First-principles data

Crystal	Space group	System	Functional	Remark	Result	lab value
Ni5Ag2	C2/m	(100) facet, 15.3 Å thick film	DFT (PBE)	-	average DOS within approximately ±0.2 eV of the Fermi level 1.378 states/eV per atom; spin polarisation near the Fermi level -69.47 %; largest single-site spin moment (m_max) 0.714 μB	-
1H-CaAlSi	P-6m2	-	r2SCAN meta-GGA	-	average DOS within approximately ±0.2 eV of the Fermi level 0.305 states/eV per atom; average Fermi velocity 7.098 10⁵ m/s	-
In2PAs	R3m	(11-20) facet, 8.6 Å thick film	DFT (PBE)	-	surface formation energy 0.48 J m⁻²	-
CdMgSSe	Pmm2	P substituting for S, 1 in 8	PET-OMat-S (machine-learned potential)	-	substitution energy E_sub 2.25 eV	-
BaSrZrTiO6	I-4	-	SevenNet-0 (machine-learned potential)	doubtful: the cell and its end members may not have kept one structure	E_mix (ref. BaSrZr2O6 and BaSrTi2O6, both I-42m) 5.023 meV per atom	-
Mg5ZnO6	Cmmm	(010) facet, 6.3 Å thick film	LAK	-	E_vac − E_CBM 1.84 eV	-
Sb2S3	Pnma	-	DFT-LDA	-	theoretical Eg 1.11 eV	band gap = 1.72 eV (stibnite)
PbWS4	I4_1/a	(001) facet, 15.5 Å thick film	r2SCAN meta-GGA	-	VBM depth below vacuum 6.27 eV	-
alpha-mercury sulfide	-	Sb substitutional on S, 1 out of 12	HSE06 hybrid DFT	-	theoretical HOMO-LUMO energy gap ΔEHL 0.854 eV; net μ_spin per cell 1 μB; largest single-site spin moment (m_max) 0.324 μB	-
BaPbZr2O6	P4/mmm	-	mBJ	-	electron effective mass 0.67 m₀	-
Hf6ZrC7	R-3m	Sc substitutional on Hf (site 2 of 3), 16.7% Sc doping	DFT (PBE)	-	lattice parameter a 3.294 Å; unit-cell parameter c 56.58 Å; average distance from the dopant site to its 6 nearest neighbors 2.358 Å; volume change per atom 0.283 %	-
Ag5Pb2O6	P-31m	Bi substitutional on Pb, 1 out of 4	r2SCAN+SOC	-	average DOS within approximately ±0.4 eV of the Fermi level 0.064 states/eV per atom	-
ZrWC2	-	(11-20) slab, with a thickness of about 9 Å, orientation given in the ordered crystal's own axes	r2SCAN meta-GGA	-	E_vac − EF 3.89 eV	-
fct PtFe	-	-	DFT (PBEsol)	-	lattice parameter a 2.690 Å; unit-cell parameter c 3.732 Å; theoretical density 15.43 g/cm^3; average nearest-neighbor distance 2.664 Å; smallest interatomic separation 2.664 Å	a = 2.719, c = 3.722 Å (ordered FePt, small tetragonal cell); PtFe (tetraferroplatinum, P4/mmm): density = 15.07 g/cm³
Tl3AsSe2S	Cm	-	DFT (PBEsol)	-	⟨dNN⟩ for Se 2.426 Å; ⟨dNN⟩ for S 2.256 Å	-
1T-lithium titanium disulfide	P-3m1	(10-10) facet, 14.7 Å thick film	r2SCAN meta-GGA	doubtful: it includes the strain energy of another functional's geometry	surface formation energy 0.68 J m⁻²	-
TaW2MoN4	Amm2	-	WC	-	average DOS within approximately ±0.4 eV of the Fermi level 0.432 states/eV per atom	-
Na2Ga2Se3	C2/m	S substitutional on Se (site 1 of 2), 1 out of 12	PET-OMat-S (machine-learned potential)	-	substitution energy E_sub -0.13 eV	-
AlInGa6P4As4	P1	-	DFT (PBEsol)	-	average distance between Al and its 4 nearest neighbours 2.413 Å	-
disilicon dinitride oxide	-	(110) slab, ~14 Å thick, outermost N replaced by Sb	DFT-LDA	-	average nearest-neighbor distance 1.716 Å; geometric thickness (center to center of the outermost atoms) 14.62 Å; first-neighbor distance from a substitutional site to the film's host atoms 2.535 Å	-
Cu2InAlO4	C2/m	neutral O-site vacancy (next to 2 Al, 1 Cu and 1 In), biaxial ε∥ = -0.5%, (001) plane in the ordered lattice's basis, cell size 32 atoms	HSE06 hybrid DFT	-	theoretical largest Eg near the Fermi energy 2.830 eV; theoretical HOMO-LUMO energy gap ΔEHL 2.830 eV	-
Zr2Ni	I4/mcm	-	DFT (PBE)	-	average DOS within approximately ±0.4 eV of the Fermi level 1.038 states/eV per atom	-
BiInTe3	C2/m	-	PBE+D3(BJ)	-	average distance between In and its 6 nearest neighbours 3.064 Å	-
HfSn2	P6_222	-	DFT (PBE)	-	cell volume per atom 22.7 Å3/atom	-
Li4Zn4Sb3P	P-43m	-	PET-MAD-S 1.6 (machine-learned potential)	-	B0 47 GPa	-
ZrTiSi2	P2_1/m	(010) facet, 7.4 Å thick film	r2SCAN meta-GGA	-	E_vac − EF 3.72 eV	-
ε-hafnium dihydride	I4/mmm	(100) facet, 8.7 Å thick film	r2SCAN meta-GGA	-	E_vac − EF 3.13 eV	-
rutile chromium dioxide	P4_2/mnm	Ga substitutional on Cr, 1 out of 8	r2SCAN meta-GGA	-	average DOS within approximately ±0.4 eV of the Fermi level 0.285 states/eV per atom; spin polarisation near the Fermi level 99.92 %; net μ_spin per cell 13 μB; largest single-site spin moment (m_max) 2.242 μB	-
HfZr2Ti3N6	P1	neutral N-site vacancy (next to 1 Hf, 3 Ti and 2 Zr), 36-atom cell, chemical potentials of the pure elements	SevenNet-0 (machine-learned potential)	-	formation energy 2.98 eV	-
Hg	P63/mmc	(11-20) surface, 21.1 Å film	DFT (PBE)	-	E_vac − EF 4.60 eV	Hg (solid, R-3m): work function = 4.46 eV (polycrystal, 173 K, photoemission)
Fe6Co5Ni	Cmmm	-	DFT (PBEsol)	-	E_f 0.00 eV atom⁻¹	-
CuNi3Zn4	I4/mmm	-	DFT-LDA	-	E_f -0.27 eV atom⁻¹	-